First-principles data

ordered Si2.5Ge0.5N4 (Pm), +3% uniaxial strain along [100]; GFN1-xTB (tight binding); E(ε) − E(0) 6.568 meV per atom; applied uniaxial stress (σ > 0 for tension) 6.193 GPa
NaLi7O4 (P-43m), +4.5% shear strain between [110] and [001]; DFT (PBE); E(ε) − E(0) 0.960 meV per atom; shear stress 0.680 GPa
cubic perovskite SrNbO3 (Pm-3m), +2.4% biaxial strain in the (001) plane; SCAN (remark: doubtful: it includes the strain energy of another functional's geometry); E(ε) − E(0) 26.76 meV per atom
rutile magnesium fluoride, -4.5% uniaxial strain along [100], other dimensions held; DFT (PBEsol); E(ε) − E(0) 10.96 meV per atom; applied uniaxial stress (σ > 0 for tension) -6.300 GPa